Formula & Symmetry & System & Method & Result \\
\hline
hexagonal HfTaN₂ & P6̄m2, no. 187 & (112̄0)-oriented surface, 7.5 Å thick & CHGNet 0.3.0 (machine-learned potential) & E_surf 1.1 J/m2 \\
rhombohedral YAlIn₂N₄ & R3̄m, no. 166 & - & PBEsol & lattice parameter a 3.252 Å; unit-cell edge length c 31.33 Å; density ρ 6.972 g cm⁻³; average nearest-neighbor distance 2.260 Å; mean interatomic distance between indium and its 6 nearest neighbouring atoms 2.328 Å; mean interatomic distance between aluminum and its 6 nearest neighbouring atoms 2.166 Å \\